1. gaseous Mo(C4H6)(CO)2⁺, doublet, cation of: (butadiene)dicarbonylmolybdenum: ωB97X-D3(BJ) (remark: a ground state's spin is unsure) Mo Hirshfeld charge 0.63 e, Hirshfeld charge on the butadiene ligand 0.22 e, lowest CO ligand charge (Hirshfeld) 0.04 e, maximum Hirshfeld ligand charge q<sub>max</sub>(CO) 0.12 e, Hirshfeld N<sub>α</sub> − N<sub>β</sub> for the Mo atom 0.84, Hirshfeld spin population on the butadiene ligand 0.03
2. gaseous Mo(EtCp), name: (ethylcyclopentadienyl)molybdenum: ωB97X-D3(BJ) Mo Hirshfeld charge 0.19 e, stockholder (Hirshfeld) charge on the ethylcyclopentadienyl ligand -0.19 e, Hirshfeld N<sub>α</sub> − N<sub>β</sub> for the Mo atom 4.60, Hirshfeld spin population on the ethylcyclopentadienyl ligand 0.40
3. gaseous MoCl5(SMe), name: pentachloro(methanethiolato)molybdenum: ωB97X-D3(BJ) Mo Hirshfeld charge 0.60 e, algebraically smallest Hirshfeld charge of an individual chlorine atom -0.20 e, Hirshfeld charge of the most positive chlorine atom -0.11 e, Hirshfeld charge on the methanethiolato ligand 0.18 e
4. gaseous Mo(MeCp)(CO)2(NO)⁺, doublet, cation of: dicarbonyl(methylcyclopentadienyl)(nitrosyl)molybdenum: ωB97X-D3(BJ) Mo Hirshfeld charge 0.48 e, Hirshfeld charge of the methylcyclopentadienyl group 0.28 e, Hirshfeld partial charge on each coordinated CO 0.13 e, Hirshfeld charge on the nitrosyl ligand -0.03 e, Hirshfeld N<sub>α</sub> − N<sub>β</sub> for the Mo atom 0.86, Hirshfeld spin population of the methylcyclopentadienyl group 0.09
5. gaseous Mo(C2H4)(CO)4⁺, doublet, cation of: tetracarbonyl(ethylene)molybdenum: ωB97X-D3(BJ) Mo Hirshfeld charge 0.48 e, stockholder (Hirshfeld) charge on the coordinated ethene 0.16 e, lowest CO ligand charge (Hirshfeld) 0.07 e, maximum Hirshfeld ligand charge q<sub>max</sub>(CO) 0.15 e, Hirshfeld N<sub>α</sub> − N<sub>β</sub> for the Mo atom 0.73, Hirshfeld spin population on the ethylene ligand 0.02
6. gaseous Mo(PMe3)2⁻, sextet, anion of: bis(trimethylphosphine)molybdenum: ωB97X-D3(BJ) (remark: a ground state's spin is unsure; more diffuse functions might bind the anion more; the ion is at best metastable) Mo Hirshfeld charge -0.56 e, Hirshfeld charge on each trimethylphosphine ligand -0.22 e, Hirshfeld N<sub>α</sub> − N<sub>β</sub> for the Mo atom 4.31, Hirshfeld spin population on each trimethylphosphine ligand 0.35
7. gaseous Mo(NtBu)(OH)2, name: (tert-butylimido)dihydroxomolybdenum: ωB97X-D3(BJ) (remark: a ground state's spin is unsure) Mo Hirshfeld charge 0.56 e, net Hirshfeld charge on the t-butylimido ligand -0.18 e, Hirshfeld charge per hydroxo ligand -0.19 e
8. gaseous MoCl5(NMe3), name: pentachloro(trimethylamine)molybdenum: ωB97X-D3(BJ) Mo Hirshfeld charge 0.66 e, algebraically smallest Hirshfeld charge of an individual chlorine atom -0.22 e, Hirshfeld charge of the most positive chlorine atom -0.13 e, Hirshfeld charge on the trimethylamine ligand 0.17 e, Hirshfeld N<sub>α</sub> − N<sub>β</sub> for the Mo atom 0.80, minimum stockholder (Hirshfeld) spin population at an individual Cl atom -0.01
9. gaseous Mo(NtBu)(NH2)2⁺, doublet, cation of: diamido(tert-butylimido)molybdenum: ωB97X-D3(BJ) Mo Hirshfeld charge 0.88 e, net Hirshfeld charge on the t-butylimido ligand 0.10 e, partial charge carried by each NH₂ moiety in the Hirshfeld scheme 0.01 e, Hirshfeld N<sub>α</sub> − N<sub>β</sub> for the Mo atom 1.01, Hirshfeld spin population of the tert-butylimido group -0.03, Hirshfeld spin population on each NH2 ligand 0.01
10. gaseous Mo(EtCp)(CO)(NO)⁻, doublet, anion of: carbonyl(ethylcyclopentadienyl)(nitrosyl)molybdenum: ωB97X-D3(BJ) Mo Hirshfeld charge 0.27 e, stockholder (Hirshfeld) charge on the ethylcyclopentadienyl ligand -0.43 e, Hirshfeld charge of the carbonyl ligand -0.35 e, Hirshfeld charge on the nitrosyl ligand -0.50 e, Hirshfeld N<sub>α</sub> − N<sub>β</sub> for the Mo atom 0.95, Hirshfeld spin population on the ethylcyclopentadienyl ligand 0.14
11. gaseous MoH6⁻, doublet, anion of: molybdenum hexahydride: ωB97X-D3(BJ) Mo Hirshfeld charge 0.13 e, algebraically smallest Hirshfeld charge of an individual hydrogen atom -0.24 e, Hirshfeld charge of the most positive hydrogen atom -0.17 e, Hirshfeld N<sub>α</sub> − N<sub>β</sub> for the Mo atom 0.95, minimum stockholder (Hirshfeld) spin population at an individual H atom 0.00, maximum Hirshfeld spin population on a single H atom 0.02
12. gaseous MoO2(NMe2), name: (dimethylamido)dioxomolybdenum: ωB97X-D3(BJ) Mo Hirshfeld charge 0.81 e, Hirshfeld charge per O atom -0.40 e, sum of Hirshfeld atomic charges in the dimethylamido ligand -0.01 e, Hirshfeld N<sub>α</sub> − N<sub>β</sub> for the Mo atom 0.96, Hirshfeld atomic spin population of each O 0.02, spin population (Hirshfeld) on N(CH3)2 0.00
13. gaseous Mo(CO)4(SMe2), name: tetracarbonyl(dimethyl sulfide)molybdenum: ωB97X-D3(BJ) Mo Hirshfeld charge 0.23 e, lowest CO ligand charge (Hirshfeld) -0.18 e, maximum Hirshfeld ligand charge q<sub>max</sub>(CO) -0.08 e, Hirshfeld charge on the dimethyl sulfide ligand 0.23 e
14. gaseous MoCpMe(CO)3, name: tricarbonyl(cyclopentadienyl)(methyl)molybdenum: ωB97X-D3(BJ) Mo Hirshfeld charge 0.35 e, Hirshfeld charge of the cyclopentadienyl ligand 0.01 e, Hirshfeld (stockholder) charge of the coordinated methyl group -0.15 e, Hirshfeld partial charge on each coordinated CO -0.07 e
15. gaseous MoCl3(OEt)⁻, quartet, anion of: trichloro(ethoxo)molybdenum: ωB97X-D3(BJ) Mo Hirshfeld charge 0.49 e, algebraically smallest Hirshfeld charge of an individual chlorine atom -0.42 e, Hirshfeld charge of the most positive chlorine atom -0.35 e, net Hirshfeld charge on the ethoxide ligand -0.33 e, Hirshfeld N<sub>α</sub> − N<sub>β</sub> for the Mo atom 2.50, minimum stockholder (Hirshfeld) spin population at an individual Cl atom 0.11
16. gaseous MoCl3(OtBu)⁺, doublet, cation of: (tert-butoxo)trichloromolybdenum: ωB97X-D3(BJ) Mo Hirshfeld charge 0.82 e, algebraically smallest Hirshfeld charge of an individual chlorine atom -0.03 e, Hirshfeld charge of the most positive chlorine atom 0.00 e, net Hirshfeld charge on the OtBu ligand 0.24 e, Hirshfeld N<sub>α</sub> − N<sub>β</sub> for the Mo atom 0.74, minimum stockholder (Hirshfeld) spin population at an individual Cl atom 0.03